Computed values

At the HSE06 level, a Si vacancy near the interface of SiO2 on the polar faces of 4H-SiC (1.3 Å into the 4H-SiC from interface 2, the C face, (000-1), of 4H-SiC against SiO2, at a site bonded to 4 C) (remark: one site in one model; the defect moves or rebonds away from this site; this method missed its lab check) shows a transition level above valence band of amorphous SiO2 (+1/-1) of 4.92 eV and a transition level below conduction band of amorphous SiO2 (+1/-1) of 2.56 eV.